Computed values

r²SCAN predicts that monoclinic ordered CoSe$_{0.5}$S$_{1.5}$ in Pm has a crystallographic density D$_x$ of 5.35 g/cm³, an E$_{compound}$ − E$_{competing}$ phases of 25 meV atom⁻¹, a cohesive energy per atom of 3.88 eV per atom and a Fermi-level density of states of 0.31 per eV per atom.
r²SCAN predicts that Ti2BO in Pmmm has an E$_f$ of -1.82 eV per atom.